Crystal  Symmetry  Theory  Remark  Result
Pb5S4Se  I4/mmm  AM05  doubtful: the gap is so narrow that the bands may be inverted  harmonic average of the effective mass of holes over crystal directions 0.113 mₑ
Sn4Se2STe  Cmmm  DFT-LDA  without LO-TO splitting  ω_max(Γ) 164 cm^-1
SrPbP  #129  hybrid DFT (HSE06)  -  bulk modulus 41 GPa
LiScAgAl  I-4m2  DFT (r2SCAN)  -  mean atomic volume 16.8 A^3/atom